Calculations on the reaction O-H* + InMe2(dmp) → O-InMe(dmp)* + CH4 (first ligand exchange; dmp = 3-dimethylaminopropyl) on hydroxylated wurtzite ZnO(0001) surface with a bridging OH density of 5.6 nm⁻² (1.08 nm² supercell) with r²SCAN+rVV10 (remark: this method missed its lab check on barriers; the polar slab has an unscreened field) yield an energy barrier measured from an intermediate of 0.98 eV, a transition-state energy relative to the separated reactants of -0.90 eV and a reverse barrier from the adsorbed products of 1.10 eV. With DD-PBE0 on HSE06 geometries, we obtain for a defect pair of a nitrogen substitutional on oxygen and a zinc substitutional on tin in tetragonal rutile tin dioxide (charge +2, spin 1/2, about C1 symmetry, nucleus: O with 1 N at 1.35 Å and 2 Sn at 2.14 to 2.30 Å, 1.35 Å from the atom with the most spin) an isotropic hyperfine parameter a for ¹⁷O of -23.4 MHz, an anisotropic ¹⁷O hyperfine coupling constant b (A∥ = a + 2b) of -32.8 MHz, a ¹⁷O NQCC of -11.3 MHz and a net spin within the atom's Voronoi cell of 0.180 electrons. Calculations on an O atom (neighbours Zn at 1.87 Å (which has 4 O), Zn at 1.91 Å (4 O), Zn at 2.01 Å (4 O), Zn at 2.02 Å (4 O)) in Ga-Zn-O in the amorphous phase (Ga:Zn at. ratio 1:5) (defect-free, melt-quenched sample 6, broadened by 1 eV, energy scale aligned to the experimental peak of ZnO) with r²SCAN with a full core hole (remark: such values missed their lab check; a learned potential made the glass) yield a photon energy at which the O K-edge absorption cross section first reaches 0.25 Mb of 532.18 eV, a center of gravity of the O K-edge absorption from 528 to 548 eV of 538.76 eV, an E_peak (O K-edge XAS, peak 1 of 2) of 536.9 eV and a position of the 2nd of 2 oxygen K-edge absorption peaks of 541.2 eV. Calculations on SiHI2(a) → SiI2(a) + H(a) on Si-terminated Mo3Si(110) predosed to a coverage of 14.8 N atoms/nm² (supercell area of 1.35 nm²) with RPBE//rev-vdW-DF2 (remark: not checked against measurements; the surface itself rearranges; the layer rearranges into a lower form than its reference; the layer has a lower arrangement that the search missed; may include a further rebuilding of the surface; the products may have a lower form, or attract) yield a reaction energy E_rxn, non-interacting separate adsorbates of 1.03 eV. With DD-PBE0 on HSE06 geometries, we obtain for Zr on Al's site next to interstitial H in alpha-Al2O3 [R-3c] (charge -2, spin 1, about C3 symmetry, nucleus: Zr with 1 H at 1.78 Å and 6 O at 2.15 to 2.26 Å, part of the defect and with the most spin) a net spin within the atom's Voronoi cell of 1.222 electrons. Calculations on interstitial hydrogen close to the interface of o-HfO2(100) with amorphous SiO2 (6.1 Å into orthorhombic HfO2 from interface 2, bonded to 1 O in charge state +1 and to 2 Hf in charge state -1) with DFT (r2SCAN) (remark: one site in one model; a metastable level in HSE06; the H stays a proton, with its electrons on the stack's own atoms; the same calculation in HSE06 missed its lab check) yield a (0/-1) charge transition level above the VBM of orthorhombic HfO2 of 1.64 eV. Calculations on a Cl atom (in ClH2Si; bonded to Si) of the adsorbed product of the step SiH2Cl2 → SiH2Cl* + Cl* on bare Ta(110) (coverage 0.81 per nm²) with r²SCAN ΔSCF on r²SCAN+rVV10 geometries (remark: not checked against measurements; the product may have lower forms) yield a Cl 2p3/2 BE shift (after adding the work function of the surface without adsorbates, reference: Cl attached to Si in SiH2Cl2 vapor) of -2.42 eV, a Cl 2p3/2 BE shift, initial-state part (adsorbate-free surface WF added, reference: Cl bonded to Si in gas-phase SiH2Cl2) of 0.05 eV and an electronic relaxation part of the work-function-corrected chlorine 2p3/2 XPS shift vs. Cl attached to Si in SiH2Cl2 vapour (Φ of the adsorbate-free surface added) of -2.47 eV. With harmonic transition-state theory on RPBE//rev-vdW-DF2, we obtain for the reaction Co(Me-amd)2* → Co(Me-amd)* + Me-amd* on Co(0001) (Me-amd: N,N'-dimethylacetamidinate) a log10(k_rev/s⁻¹) at 300 °C, per site at unit coverages of 1.4 and a log₁₀ of the surface reaction probability per collision from the gas phase at 300 °C of -17.6. Calculations on GaP (space group F-43m) doped with 7.7×10²⁰ cm⁻³ Be occupying 3.12% of the Ga sublattice (periodically doped with neutral impurities, r2SCAN cell parameters from before doping, excluding SOC) with DFT (r2SCAN) (remark: not checked against measurements) yield a distance of EF below the VB edge (undoped host, equal number of holes, jellium countercharge) of 0.215 eV. Calculations on an O atom (bonded to 4 Zn; 2.86 Å from the defect) at an O vacancy (charge 0; the missing O was bonded to 2 In and 2 Zn; nearest metals Zn at 1.7 Å, In at 1.9 Å, In at 2.3 Å, Zn at 2.3 Å and Zn at 2.9 Å) in In-Zn-O in the amorphous phase (In:Zn at. ratio 1:5) with DFT (r2SCAN) (remark: such values missed their lab check; a learned potential made the glass; it may ionize in a larger cell; the sign means little, as η is near 1) yield a C_Q(¹⁷O) of 2.06 MHz and an electric field gradient asymmetry parameter of 0.96. Calculations on a bilayer of BiTeCl (Cl-Bi-Te from the bottom) on BiTeCl (Te-Bi-Cl from the bottom) in AbC BcA stacking (stacking written from the bottom layer up, anion sites capitalized) with HSE06-D3(BJ) on r²SCAN+rVV10 geometries (remark: not checked against measurements; sensitive to the layer spacing, which this method didn't relax) yield an E_rel (reference: AbC AbC stacking) of -11.80 meV per unit cell. With ωB97X-D3(BJ), we obtain for the product complex of the gas-phase protolysis Mo(CH2CHCH2)Cp(CO)2 + HBr → MoCpBr(CO)2 + CH3CHCH2 (singlet state) a d(Mo–C) for the bond broken by the reaction of 2.27 Å, a Mo–C Mayer BO (bond cleaved in the reaction) of 1.27, a d(H–Br) for the bond broken by the reaction of 4.91 Å, a H–Br Mayer BO (bond cleaved in the reaction) of 0.00, a molybdenum–bromine distance for the bond that the reaction forms of 2.63 Å and a Mo-Br MBO (bond formed on reaction) of 0.88.